Simulation summary

A surface Ti atom (bonded to 5 O, and to N of the adsorbate; 0.4 Å below the adsorbate-free surface's top heavy atom) beside the adsorbed product of the step SiH3* → SiH2* + H* (earlier: SiH3(NiPr2) dissociates at its bond to NiPr2) on pristine anatase TiO2(101) (0.86 nm⁻² coverage) was studied in r2SCAN on r2SCAN+rVV10 geometries (remark: the product may have lower forms), where its ground-state Bader charge of Ti equals 2.23 e and its Ti Bader charge (core-hole state, incl. hole charge) equals 2.00 e. Within r2SCAN on r2SCAN+rVV10 geometries, a surface Ti atom (bonded to 8 Si, and to C and Ru of the adsorbate; level with the adsorbate-free surface's top heavy atom; one of 2 alike) beside intact adsorbed RuCp2 on clean C54-TiSi2(001) (0.64 nm⁻² coverage) (remark: the thin slab distorts; the surface is metastable, as it has a lower form; partly dissociated, with a bond stretched by over 18%; a bond of the surface opens) is found to have a ground-state Bader charge of Ti of 1.32 e, a Ti Bader charge (core-hole state, incl. hole charge) of 0.91 e and a range (max − min) of Ti 2p3/2 shifts over like atoms in the initial-state approximation of 0.30 eV. A surface Ti atom (bonded to 5 N, and to Zn of the adsorbate; level with the adsorbate-free surface's top heavy atom; one of 2 alike) beside the adsorbed product of the step ZnEt2 → ZnEt* + Et* on bare (100) face of TiN (0.86 nm⁻² coverage) was studied in r2SCAN on r2SCAN+rVV10 geometries (remark: the product may have lower forms), where its ground-state Bader charge of Ti equals 1.74 e, its Ti Bader charge (core-hole state, incl. hole charge) equals 1.36 e and its range (max − min) of Ti 2p3/2 shifts over like atoms in the initial-state approximation equals 0.24 eV. Within r2SCAN meta-GGA, Ti diffusion by exchange with a vacancy in nickel silicide Ni2Si (space group Pnma, No. 62) (Ni-substitutional, in a pair with V_Ni, axes chosen so that c > a > b) is found to have a Bader charge of Ti in the lowest-energy configuration of 1.42 e, a μ(Ti) in the lowest-energy state of 0 μ_B, a defect relaxation volume in the ground state of 2.2 Å3, a minimum Ti-Si distance in the ground state of 2.54 Å and a minimum Ti-Ni distance in the ground state of 2.56 Å.